Calculated properties

We ran SOGGA on substitutional Os on the Fe site (Os_Fe) (next to 8 Al) in ordered FeGa0.25Al0.75 [No. 47] (1 in 16) and found that its density of states N(E) averaged over approximately EF ± 0.4 eV is 1.066 states/eV per atom, its spin polarization around the Fermi energy is -58.08 %, its net spin magnetization integrated over the cell is 11.15 Bohr magnetons and its max. atomic spin moment ms is 1.036 Bohr magnetons.
We ran HISS on a neutral Rh vacancy (site 3 of 4) in Ti2Rh9Zn [P4/mmm] (48-atom cell) and found that its density of states N(E) averaged over approximately EF ± 0.4 eV is 0.551 states/eV per atom.
When substitutional In on the Zn site (In_Zn) in Zr5Zn [No. 123] (25% In) is calculated with LDA, the density of states N(E) averaged over approximately EF ± 0.4 eV is 1.081 states/eV per atom.
We ran PBEsol on substitutional Cd on the Pt site (Cd_Pt) (10-fold site) in Pt2Ge [No. 157] (1 in 18) and found that its density of states N(E) averaged over approximately EF ± 0.4 eV is 0.178 states/eV per atom.
When Ca2PdZn7 [No. 115] is calculated with mBEEF (remark: doubtful), the density of states N(E) averaged over approximately EF ± 0.4 eV is 0.378 states/eV per atom.
We ran PBEsol on Y6AuAg5 [No. 10] (remark: doubtful: it relaxed to a cell whose proportions differ from the given one's by over 8%) and found that its density of states N(E) averaged over approximately EF ± 0.4 eV is 0.781 states/eV per atom, its G_Hill is 31.40 GPa, its Young's modulus (Voigt–Reuss–Hill average) is 83.24 GPa, its Poisson's ratio (Hill) is 0.325, its longitudinal wave velocity of the polycrystalline aggregate is 3.973 km/s and its polycrystalline transverse sound velocity is 2.021 km/s.
When RuPt4 [No. 87] is calculated with r2SCAN+SOC, the density of states N(E) averaged over approximately EF ± 0.4 eV is 1.241 states/eV per atom.
When a neutral Sc antisite on the Zn site (Sc_Zn) in Sc4Pd2NiZn [No. 166] (32-atom cell) is calculated with r2SCAN, the density of states N(E) averaged over approximately EF ± 0.4 eV is 0.762 states/eV per atom.
We ran r2SCAN+SOC on HfPtPd2Te8 [P3m1] and found that its density of states N(E) averaged over approximately EF ± 0.4 eV is 0.394 states/eV per atom.
When a neutral C vacancy defect (v_C) (site 1 of 2) in Ge2Si3C3 [No. 38] (32-atom cell) is calculated with SOGGA, the density of states N(E) averaged over approximately EF ± 0.4 eV is 0.115 states/eV per atom.
We ran LDA on substitutional Au on the Pd site (Au_Pd) in MgPd2Ag [No. 123] (1 in 16) (remark: doubtful: the average over energy may be far from the value at the Fermi level itself, and can even change the other way) and found that its density of states N(E) averaged over approximately EF ± 0.4 eV is 0.344 states/eV per atom.
When substitutional Sc on the Pt site (Sc_Pt) in L12 PtCu3 (1 in 8) is calculated with r2SCAN, the density of states N(E) averaged over approximately EF ± 0.4 eV is 0.373 states/eV per atom.
We ran PBEsol on a neutral Mn vacancy defect (v_Mn) in WMn2Pt9 [No. 123] (24-atom cell) and found that its density of states N(E) averaged over approximately EF ± 0.4 eV is 0.842 states/eV per atom, its spin polarization around the Fermi energy is 25.14 %, its net spin magnetization integrated over the cell is 13.35 Bohr magnetons and its max. atomic spin moment ms is 3.808 Bohr magnetons.
When a neutral interstitial H atom (H_i) in ordered TiW0.5Mo0.5S4 [No. 44] (24-atom cell) is calculated with r2SCAN+rVV10 (remark: doubtful: the average over energy may be far from the value at the Fermi level itself, and can even change the other way), the density of states N(E) averaged over approximately EF ± 0.4 eV is 0.262 states/eV per atom.
When a neutral Nb vacancy defect (v_Nb) in Hf3NbCN2 [No. 44] (35-atom cell) is calculated with PBEsol, the density of states N(E) averaged over approximately EF ± 0.4 eV is 0.471 states/eV per atom.
When substitutional H on the O site (H_O) (site 2 of 3) in Ti8CO4 [No. 115] (1 in 8) is calculated with r2SCAN (remark: doubtful: the average over energy may be far from the value at the Fermi level itself, and can even change the other way), the density of states N(E) averaged over approximately EF ± 0.4 eV is 0.642 states/eV per atom.
We ran SCAN+rVV10 on Rh2AgSe4 [No. 141] and found that its density of states N(E) averaged over approximately EF ± 0.4 eV is 0.487 states/eV per atom.
When Sc3RhNi2Ge3 [No. 38] is calculated with MS0, the density of states N(E) averaged over approximately EF ± 0.4 eV is 0.477 states/eV per atom.
We ran PBEsol on Co substituting for Ni (site 4 of 5) in WNi12Zn3 [P4/mmm] (4.17% Co) and found that its density of states N(E) averaged over approximately EF ± 0.4 eV is 1.010 states/eV per atom, its spin polarization around the Fermi energy is -28.82 %, its net spin magnetization integrated over the cell is 5.772 Bohr magnetons and its max. atomic spin moment ms is 0.424 Bohr magnetons.
We ran HSE06 on Ag substituting for Tl in Hf2TlC [P63/mmc] (1 in 8) and found that its density of states N(E) averaged over approximately EF ± 0.4 eV is 0.297 states/eV per atom.
We ran r2SCAN+D3(BJ)-ATM on a neutral interstitial O atom (O_i) in V5RuGa2 [No. 115] (32-atom cell) and found that its density of states N(E) averaged over approximately EF ± 0.4 eV is 0.807 states/eV per atom.
When a neutral Ir vacancy defect (v_Ir) (site 3 of 3) in Ir3Rh [No. 12] (32-atom cell) is calculated with HSE06, the density of states N(E) averaged over approximately EF ± 0.4 eV is 0.793 states/eV per atom.
When MgCdSn8Te10 [P4/m] is calculated with LDA (remark: doubtful), the density of states N(E) averaged over approximately EF ± 0.4 eV is 0.143 states/eV per atom.
We ran PBEsol on Ba3Fe2PbO9 [No. 164] and found that its density of states N(E) averaged over approximately EF ± 0.4 eV is 0.293 states/eV per atom, its spin polarization around the Fermi energy is -29.59 % and its max. atomic spin moment ms is 2.994 Bohr magnetons.